Compound & Space group & Method & Remark & net magnetic moment μ [μB/atom] \\
\hline
NdSb3Te6 & P21/m & HSE06+D3 & 4f moments left out & 0.00 \\
LaMnOSb & P4/nmm & r²SCAN & - & 0.00 \\
Al3N5Sr3 & P-1 & r²SCAN & - & 0.00 \\
PbGe2O6 & P-31m & r²SCAN & - & 0.00 \\
Ba6Na & P-1 & r²SCAN & the magnetic order is undecided & 0.10 \\
DyKO2 & R-3m & r²SCAN & 4f moments left out & 0.00 \\
As4Si3 & P-43m & r²SCANh & - & 0.00 \\
CuOTi3 & Cmcm & r²SCAN & - & 0.00 \\
InNaTe2 & I4/mcm & r²SCAN+rVV10 & - & 0.00 \\
MgZn2Se3 & Cmc21 & HSE06 & - & 0.00 \\
BiCuO2 & P21/m & rev-vdW-DF2 & - & 0.00 \\
CoTc2 & Cmcm & r²SCAN & - & 0.00 \\
Ag2BeGeS4 & I-42m & r²SCAN+rVV10 & - & 0.00 \\
Ba3NiO4 & R-3c & r²SCAN & the magnetic order is undecided & 0.25 \\
Al3Cu3Se8Si & P-4 & HSE06 & - & 0.00 \\
Ni4ScSi2 & P4_2/mnm & r²SCAN & - & 0.00 \\
Mg2O3Zn & Immm & r²SCAN & - & 0.00 \\
In3GaTe4 & I-42m & r²SCAN+rVV10 & - & 0.00 \\
CaFS2Sb & P4/nmm & optB86b-vdW & - & 0.00 \\
orthorhombic CuS & Cmcm & r²SCAN & - & 0.00 \\
CoH3Zr & Cmcm & r²SCAN & - & 0.00 \\
Sn3Te4 & R-3m & PBEsol & - & 0.00 \\
HgLa3O2 & C2/m & r²SCAN & the magnetic order is undecided & 0.05 \\
ordered CdSe0.8S0.2 & P3m1 & r²SCAN+rVV10 & - & 0.00 \\